Calculated properties

We ran DFT (PBEsol) on the (100) surface of Cu8Al in I4/mmm (7.6 Å film) (remark: doubtful) and found that its electron work function is 4.59 eV. When a neutral Ta vacancy in TaMo4Si3 in C2/c (32-atom cell) is calculated with HSE06 hybrid DFT, the electronic density of states near the Fermi level (within about 0.4 eV) is 0.442 states/eV per atom. When a (001)-oriented surface of Rh-Pt-In compound RhPt3In in Cmcm, #63 (5.9 Å film) is calculated with HSE06 hybrid DFT (remark: doubtful: it includes the strain energy of another functional's geometry), the E_surf is 1.85 J/m². We ran r2SCAN meta-GGA on a (11-20)-oriented surface of titanium tin nitride (Ti2SnN) in R3m, #160 (7.7 Å film) and found that its E_surf is 1.54 J/m². When the La-Ir-In-Sn compound La3IrIn3Sn2 in P31m, #157 is calculated with HISS, the electronic density of states near the Fermi level (within about 0.4 eV) is 0.245 states/eV per atom. We ran PET-MAD-S 1.6 (machine-learned potential) on a neutral H interstitial in Ti3AuAl2 in P4/mmm (24-atom cell, from the pure elements) and found that its ΔE_f is -0.09 eV. When the (001) surface of Pd6Au5Ag in P2/m (20.6 Å film) is calculated with r2SCAN meta-GGA, the E_surf is 1.19 J/m². We ran AM05 on cesium lead chromium chloride (Cs2PbCrCl6) in I4/m, #87 and found that its electronic density of states near the Fermi level (within about 0.4 eV) is 0.204 states/eV per atom, its spin polarization near E_F is 100 % and its largest atomic spin magnetic moment is 3.520 Bohr magnetons. When ordered Cd0.2Mg0.4Zn0.4O in C2, #5 is calculated with MACE-MPA-0 (machine-learned potential), the bulk elastic modulus is 107 GPa. We ran HSE06 hybrid DFT on the neutral phosphorus vacancy (V_P) in σ-nickel diphosphate (44-atom cell) (remark: not the ground state) and found that its calculated HOMO-LUMO energy gap ΔE_HL is 1.018 eV, its M_tot per cell is 17 Bohr magnetons and its largest atomic spin magnetic moment is 1.806 Bohr magnetons. We ran HSE06 hybrid DFT on the ordered Cd0.5Zn0.5Se0.5Te0.5(010) surface in Cc, #9 (12.9 Å film) and found that its E_surf is 0.28 J/m². We ran HISS on a (100)-oriented surface of thallium indium iodide (Tl3In2I5) in C2/m, #12 (14.0 Å film) (remark: doubtful: it includes the strain energy of another functional's geometry) and found that its E_surf is 0.13 J/m². When the ordered Cd0.2Hg0.6Zn0.2Te(11-20) surface in R3m, #160 (4.5 Å film) is calculated with HSE06 hybrid DFT, the ionization potential (IP) is 5.60 eV. When the CdAg2SiSeTe3(010) surface in Cm, #8 (17.5 Å film) is calculated with r²SCAN+D3(BJ), the EA is 4.40 eV. We ran r2SCAN meta-GGA on Os3As2 in P-3m1 and found that its lattice parameter a is 4.011 angstrom, its unit-cell parameter c is 5.564 angstrom, its D_calc is 15.44 g/cm³, its average nearest-neighbour interatomic distance is 2.445 angstrom and its average nearest-neighbor distance around Os (CN = 4) is 2.485 angstrom. We ran optB86b-vdW on Hf4SiP in P4/mcc, #124 and found that its electronic density of states near the Fermi level (within about 0.4 eV) is 0.402 states/eV per atom. When the Pt-Ni-Al compound Pt2Ni3Al5 in P4/mmm, #123 is calculated with BLYP (remark: doubtful: it includes the strain energy of another functional's geometry), the E_f is -0.73 eV per atom. When a substitutional lithium impurity at the nickel site (Li_Ni) in CuAl2-type NiTa2 in I4/mcm, #140 (1 in 8) is calculated with r²SCAN+rVV10, the electronic density of states near the Fermi level (within about 0.4 eV) is 0.880 states/eV per atom. We ran DFT (PBEsol) on Mo2Ir5Pt in Amm2 and found that its E_f is -0.31 eV per atom. We ran DFT (PBEsol) on In3AsS3 in P1, #1 and found that its calculated widest gap in the density of states around E_F is 0.270 eV and its calculated HOMO-LUMO energy gap ΔE_HL is 0.270 eV. We ran r2SCAN meta-GGA on the Pt-Au-Bi compound PtAuBi6 in C2/m, #12 and found that its lattice parameter a is 14.14 angstrom, its lattice parameter b is 10.01 angstrom and its unit-cell parameter c is 10.04 angstrom. When Mg3S2Te in Cm is calculated with HSE06 hybrid DFT, the mean atomic volume is 25.9 Å3/atom. We ran DD-RSH-CAM on a substitutional bismuth impurity at the germanium site (Bi_Ge) in calcium metagermanate perovskite in Pnma, #62 (1 in 8) (remark: doubtful) and found that its calculated widest gap in the density of states around E_F is 1.998 eV. We ran r2SCAN meta-GGA on the MoTaSi2C4(11-20) surface in P3m1, #156 (6.3 Å film) and found that its average nearest-neighbour interatomic distance is 1.881 angstrom, its vertical distance between the film's topmost and bottommost nuclei is 4.945 angstrom and its minimum nearest-neighbour distance is 1.763 angstrom.